Calculated properties

cuprite Cu2O, Zn replacing Cu (Zn_Cu), charge +1 by r2SCAN (remark: such values missed their lab check, which had only other elements) => initial-state Cu 2p binding-energy shift from the perfect crystal (one atom 2.9 Å from the defect's centre) 0.86 eV, initial-state Cu 2p binding-energy shift from the perfect crystal (mean over 4 atoms 3.0 Å from the defect's centre, the lower in value of 2 sorts there) 0.54 eV, initial-state Cu 2p binding-energy shift from the perfect crystal (mean over 5 atoms 3.0 Å from the defect's centre, the higher in value of 2 sorts there) 0.81 eV, initial-state Cu 2p binding-energy shift from the perfect crystal (mean over 2 atoms 3.1 Å from the defect's centre) 0.53 eV